Computed values

Calculations on titanium diphosphide in No. 62 (compare: mixture) with RPBE against the same mixture relaxed again yield a RPBE formation energy with respect to the mixture of competing phases of -4 meV atom⁻¹.
With RPBE against the same mixture relaxed again, we obtain for dicobalt germanide in No. 62 (compare: mixture) a RPBE formation energy with respect to the mixture of competing phases of 16 meV atom⁻¹.
Calculations on CeYRh4 in No. 216 (compare: mixture) with RPBE against the same mixture relaxed again yield a RPBE formation energy with respect to the mixture of competing phases of 24 meV atom⁻¹.
With RPBE against the same mixture relaxed again, we obtain for NdFe6Ga6 in Immm (compare: mixture) a RPBE formation energy with respect to the mixture of competing phases of -6 meV atom⁻¹.